When Cr on the Ti site in anatase TiO2 (charge +1, spin 1/2, about Cs symmetry, nucleus: Ti with 6 O at 1.87 to 2.02 Å, 3.0 Å from the atom with the most spin, mean of 2 alike) is calculated with PBEsol on HSE06 geometries (remark: not checked against measurements), the CQ(⁴⁷Ti) is 10.9 MHz. We ran PBEsol on HSE06 geometries on Al on Hf's site next to Ti on Hf's site in HfZrO4 (space group Pc) (polar orthorhombic phase, Hf and Zr in alternate (001) planes, charge -2, spin 1/2, about C1 symmetry, nucleus: Ti with 6 O at 1.98 to 2.19 Å, part of the defect and with the most spin) (remark: not checked against measurements) and found that its CQ(⁴⁷Ti) is 34.9 MHz. We ran PBEsol on HSE06 geometries on Ti on the Hf site complexed with C on the O site in monoclinic HfO2 (space group P21/c, #14) (charge -1, spin 1/2, on the O site with 4 Hf at a mean 2.20 Å, about C1 symmetry, nucleus: Ti with 6 O at 1.93 to 2.36 Å and 1 C at 1.98 Å, part of the defect, 1.98 Å from the atom with the most spin) (remark: not checked against measurements; this charge is never the stable one) and found that its CQ(⁴⁷Ti) is -54.8 MHz. When Tc on Ti's site in tetragonal SrTiO3 (space group I4/mcm) (charge -1, spin 1, about C2h symmetry, nucleus: Ti with 6 O at 1.87 to 2.00 Å, 3.88 Å from the atom with the most spin, mean of 2 alike) is calculated with PBEsol on HSE06 geometries (remark: not checked against measurements; some of the distortion may be the host's own), the CQ(⁴⁷Ti) is -11.6 MHz.